First-principles data

With HSE06 ΔSCF on r2SCAN+rVV10 geometries, we obtain for the hydroxylated α-Al₂O₃(0001) surface with 5.1 terminal and 5.1 bridging OH groups per nm² (remark: its calibration, in a metal, may not carry over) an Al 2p3/2 binding energy (interior line, about 6 Å deep, referenced to the vacuum level, calibrated to one measured line) of 79.76 eV. Calculations on initially bare ZrO₂(1̄11) (monoclinic phase) + 5.3 HF/nm² adsorbed (surface unit cell of 1.33 nm²) with r2SCAN+rVV10 (remark: a rebuilt layer, which a real surface needn't reach) yield a q_Zr from Bader analysis before modification, averaged over surface Zr that will bond to 1 added F of 2.65 e, a mean QTAIM (Bader) atomic charge of surface Zr in the modified surface, 1 added F attached of 2.70 e, an average initial length of the Zr–O back bonds left unbroken by the modification, for surface Zr atoms that bond to 1 added F of 2.165 angstrom and a mean d(Zr–O) of intact back bonds, post-modification, surface Zr with 1 added F of 2.150 angstrom. Calculations on the gas-phase reaction MoOCl4 + Si(OH)(CH3)(OSiH3)2 → Mo(OSi(CH3)(OSiH3)2)(OH)Cl4 (second reactant: a molecular model of a silanol beside a methyl; surface modeled: a low-k organosilicate) with ωB97X-D3(BJ) yield a Hirshfeld partial charge on Mo in the reaction product of 0.86 e. Calculations on an O atom (bonded to 4 In; 3.98 Å from the defect) at interstitial H (charge -1; as H on metal; nearest metals In at 1.9 Å, In at 2.2 Å, In at 2.5 Å, In at 3.4 Å and In at 3.6 Å) in a-In–Ga–Zn–O with cation ratio In:Ga:Zn = 10:1:1 with LAK on r2SCAN geometries (remark: such values missed their lab check; a learned potential made the glass; usually not the lowest form at this charge; includes a lasting rearrangement of the glass) yield a ¹⁷O quadrupolar coupling constant C_Q of -3.03 MHz. Calculations on an O atom (bonded to 1 Ga and 3 Zn; 3.83 Å from the defect) at interstitial H (charge +1; as a hydroxyl; nearest metals Ga at 2.3 Å, Ga at 2.3 Å, Zn at 2.7 Å, In at 2.8 Å and Zn at 3.0 Å) in a-In–Ga–Zn–O with cation ratio In:Ga:Zn = 2:1:2 with DFT-r2SCAN (remark: such values missed their lab check; a learned potential made the glass) yield a ¹⁷O quadrupolar coupling constant C_Q of -1.30 MHz and an asymmetry parameter of the nuclear quadrupole interaction of 0.31. Calculations on the reaction CH2C(O)CHN(CH2)CH2O* → CH2N(CH2)CHC(CH2)O* + O* on Cu(111) with harmonic transition-state theory on rev-vdW-DF2 (remark: this method missed its lab check on barriers) yield a log10(kf/s⁻¹) at 200 °C of 6.1, a log10(kf/s⁻¹) at 300 °C of 7.2, a log10(kf/s⁻¹) at 400 °C of 8.1 and a log10 of the reverse rate constant in s⁻¹ at 300 °C, per site at unit coverages of 11.4. With ωB97X-D3(BJ), we obtain for gaseous Sn(hmds)2 (name: bis(bis(trimethylsilyl)amido)tin) a Hirshfeld charge on Sn of 0.45 e and a Hirshfeld charge on each bis(trimethylsilyl)amido ligand of -0.23 e. With RPBE//r2SCAN+rVV10, we obtain for the reaction H* + H* → H2(g) (recombinative desorption) at two neighbouring top atoms (C-H and C-H) on H-covered diamond(111) (0.88 nm² surface cell) (remark: r2SCAN+rVV10 missed its lab check on barriers; a spin crossing wasn't calculated) a barrier height ΔE‡ of 4.05 eV and an overall ΔE‡ including the desorption step (greatest rise from any state to any that follows it) of 4.05 eV. Calculations on AlCl₂(NSi₂H₆) → AlCl₂ + NSi₂H₆ (gas phase) with CCSD(T)//ωB97X-D3(BJ) (remark: not checked against measurements) yield a dissociation energy at 0 K of 4.89 eV. Calculations on dicarbonyl(cyclopentadienyl)(ethyl)ruthenium adsorbed on a full inhibitor layer of acetic acid (bound by AcOH + OH* → C2H3O2* + H2O; 0.7 per nm²) on SiOCH, modeled as methylated amorphous SiO₂ with 2.8 Si-CH₃ and 1.4 OH per nm² (1.45 nm² slab cell, gas phase at 10 Pa) with transition-state theory on optB88-vdW//r2SCAN+rVV10 (remark: not checked against measurements; one patch of a glass that a learned potential made; the slab may have a lower form; with estimated vibrations) yield a base-10 logarithm of the equilibrium fractional coverage of the intact adsorbate at 250 °C, without reactions of -7.7. Calculations on an Al self-interstitial in Al₂Ca (No. 227) with DFT-r2SCAN (remark: not checked against measurements) yield an effective E_f of the defect in stoichiometric material at 300 °C of 3.02 eV. With PBE0-D3(BJ)//ωB97X-D3(BJ), we obtain for neutral loss of NCO on electron ionization of gaseous NbF₄(NCO) (products: NbF₄⁺ + NCO + 2 e⁻) (remark: not checked against measurements) a minimum energy thermochemically required for the reaction at 0 K of 12.02 eV.